{"formula": "monoclinic ordered Na2CdSTe0.5Se0.5", "sg": "Cm, #8", "xc": "r2SCAN", "static dielectric constant": 11.4}
{"formula": "SrRhGa", "sg": "P4/nmm", "case": "-0.75% biaxial strain in the (001) plane", "xc": "r2SCAN", "volume [Å^3/atom]": 23.8}
{"formula": "monoclinic ordered Al0.6Ga0.4Sb0.4As0.6", "sg": "Cm, #8", "xc": "HISS", "computed band gap [eV]": 1.73}
{"formula": "In3V2NiSe6", "sg": "P-62m", "xc": "r2SCAN", "heat of formation [eV atom⁻¹]": -0.47}
{"formula": "rhombohedral MgPb2N6C6O6", "sg": "R-3, #148", "xc": "r2SCAN", "hole effective mass (harmonic mean over directions) [m0]": 1.927}
{"formula": "monoclinic CdAg2GeSeTe3", "sg": "Cm, #8", "xc": "r2SCAN", "lattice parameter a [Å]": 8.778, "cell parameter along the b axis [Å]": 8.893, "lattice constant c [Å]": 7.629, "mass density [g/cc]": 5.832, "nearest-neighbor distance averaged over all atoms [Å]": 2.585, "cell angle beta (conventional cell) [deg]": 124.4}
{"formula": "tetragonal Al2NiFe", "sg": "P4/mmm, #123", "xc": "mBEEF", "D(E) averaged from about 0.2 eV below to about 0.2 eV above EF [states/eV per atom]": 0.363, "average Fermi velocity [10⁵ m/s]": 4.389}
{"formula": "SnGe6Si", "sg": "P3m1", "case": "at 1.5 GPa", "xc": "PBEsol", "remark": "without LO-TO splitting", "highest-frequency Γ mode without LO–TO splitting [1/cm]": 369}
{"formula": "trigonal TaMoCN", "sg": "P31m, #157", "xc": "PBEsol", "computed band gap [eV]": 0.00}
{"formula": "orthorhombic SiH3Br", "sg": "Cmc21, #36", "case": "at 4 GPa", "xc": "rVV10", "volume [Å^3/atom]": 13.6}
{"formula": "AuBiOSe", "sg": "Cmme", "case": "on the lattice of AuBiOS", "xc": "PBEsol", "remark": "without LO-TO splitting", "highest-frequency Γ mode without LO–TO splitting [1/cm]": 409}
{"formula": "Rh10SnPb", "sg": "C2/m", "xc": "PET-OMat-S (machine-learned potential)", "lowest ω_opt(Γ) (< 0 if imaginary) [1/cm]": 71.59}